ordered CaMg0.5Zn1.5Ga2 (P-4m2, tetragonal) by DFT (r2SCAN) -> product of resistivity and electron mean free path along the least favourable axis 16.3 ×10⁻¹⁶ Ω m²
VPd6Sn (P4/mmm) by DFT (r2SCAN) -> product of resistivity and electron mean free path along the least favourable axis 36.6 ×10⁻¹⁶ Ω m²
La10Ga3Sb3 (P-62m, hexagonal) by DFT (r2SCAN) -> product of resistivity and electron mean free path along the least favourable axis 69.8 ×10⁻¹⁶ Ω m², spin polarisation of the current 34 %
Y5Rh (C2/m) by DFT (r2SCAN) -> product of resistivity and electron mean free path along the least favourable axis 44.3 ×10⁻¹⁶ Ω m²
TiWB3 (Cmcm) by DFT (r2SCAN) -> product of resistivity and electron mean free path along the least favourable axis 13.8 ×10⁻¹⁶ Ω m²
Ca4Au5Ge3 (Cm, monoclinic) by DFT (r2SCAN) -> product of resistivity and electron mean free path along the least favourable axis 95.8 ×10⁻¹⁶ Ω m²
ordered Sc3In0.75Al0.25 (P4/mmm, tetragonal) by DFT (r2SCAN) -> product of resistivity and electron mean free path along the least favourable axis 29.4 ×10⁻¹⁶ Ω m², spin polarisation of the current 29 %
La2Pt4AlSi3 (P-4m2, tetragonal) by DFT (r2SCAN) -> product of resistivity and electron mean free path along the least favourable axis 54.0 ×10⁻¹⁶ Ω m²
Zr2Pd2Au (Cmcm, orthorhombic) by DFT (r2SCAN) -> product of resistivity and electron mean free path along the least favourable axis 19.8 ×10⁻¹⁶ Ω m²
Au8Al2Bi (C2/m, monoclinic) by DFT (r2SCAN) -> product of resistivity and electron mean free path along the least favourable axis 17.2 ×10⁻¹⁶ Ω m²
MgNi12Ga3 (P4/mmm, tetragonal) by DFT (r2SCAN) -> product of resistivity and electron mean free path along the least favourable axis 23.9 ×10⁻¹⁶ Ω m², spin polarisation of the current 14 %
BaInGa2Ge (Imm2, orthorhombic) by DFT (r2SCAN) -> product of resistivity and electron mean free path along the least favourable axis 97.2 ×10⁻¹⁶ Ω m²
Zr4VRu5 (P4/mmm, tetragonal) by DFT (r2SCAN) -> product of resistivity and electron mean free path along the least favourable axis 25.5 ×10⁻¹⁶ Ω m²
VCo4Ge2 (R-3m, rhombohedral) by DFT (r2SCAN) -> product of resistivity and electron mean free path along the least favourable axis 29.4 ×10⁻¹⁶ Ω m²
Y4ScSe5 (I4/mmm, tetragonal) by DFT (r2SCAN) -> product of resistivity and electron mean free path along the least favourable axis 15.7 ×10⁻¹⁶ Ω m²
Ba2In7Si (P-4m2, tetragonal) by DFT (r2SCAN) -> product of resistivity and electron mean free path along the least favourable axis 124 ×10⁻¹⁶ Ω m²
La2Al2Si (Cmcm, orthorhombic) by DFT (r2SCAN) -> product of resistivity and electron mean free path along the least favourable axis 68.4 ×10⁻¹⁶ Ω m², spin polarisation of the current 27 %
SrRh3P3 (C2/m, monoclinic) by DFT (r2SCAN) -> product of resistivity and electron mean free path along the least favourable axis 46.0 ×10⁻¹⁶ Ω m²
Ba2Pd6GeSb (C2/m, monoclinic) by DFT (r2SCAN) -> product of resistivity and electron mean free path along the least favourable axis 41.0 ×10⁻¹⁶ Ω m²
Ag2Ga3Al6 (R-3m, rhombohedral) by DFT (r2SCAN) -> product of resistivity and electron mean free path along the least favourable axis 12.6 ×10⁻¹⁶ Ω m²
BaSnBi (Cmcm) by r2SCAN+rVV10 -> product of resistivity and electron mean free path along the least favourable axis 95.1 ×10⁻¹⁶ Ω m²
Tb2Ru3Si5 (Ibam, orthorhombic) by DFT (r2SCAN) -> product of resistivity and electron mean free path along the least favourable axis 128 ×10⁻¹⁶ Ω m²
Sr2AgZn5 (Cmcm, orthorhombic) by DFT (r2SCAN) -> product of resistivity and electron mean free path along the least favourable axis 27.1 ×10⁻¹⁶ Ω m²
TlCrGeTe3 (P2_1/m, monoclinic) by r2SCAN+rVV10 -> product of resistivity and electron mean free path along the least favourable axis 668 ×10⁻¹⁶ Ω m², spin polarisation of the current 99 %
Cu7Ag (P4/mmm, tetragonal) by DFT (r2SCAN) -> product of resistivity and electron mean free path along the least favourable axis 7.79 ×10⁻¹⁶ Ω m²
Mg3Rh2Cu (P4/mmm) by DFT (r2SCAN) -> product of resistivity and electron mean free path along the least favourable axis 12.9 ×10⁻¹⁶ Ω m²
BaNiAl6 (P4/mmm, tetragonal) by DFT (r2SCAN) -> product of resistivity and electron mean free path along the least favourable axis 31.9 ×10⁻¹⁶ Ω m²
TaMo3 (P4/nmm, tetragonal) by DFT (r2SCAN) -> product of resistivity and electron mean free path along the least favourable axis 11.9 ×10⁻¹⁶ Ω m²
Pd2PtGe2 (Cmc2_1, orthorhombic) by DFT (r2SCAN) -> product of resistivity and electron mean free path along the least favourable axis 34.3 ×10⁻¹⁶ Ω m²
Ba5Sn2Bi5 (C2/m) by r2SCAN+rVV10 -> product of resistivity and electron mean free path along the least favourable axis 204 ×10⁻¹⁶ Ω m²
ZrTi6Ge4 (R-3m, rhombohedral) by DFT (r2SCAN) -> product of resistivity and electron mean free path along the least favourable axis 70.3 ×10⁻¹⁶ Ω m², spin polarisation of the current -5 %
VPdAu (C2/c, monoclinic) by DFT (r2SCAN) -> product of resistivity and electron mean free path along the least favourable axis 32.5 ×10⁻¹⁶ Ω m²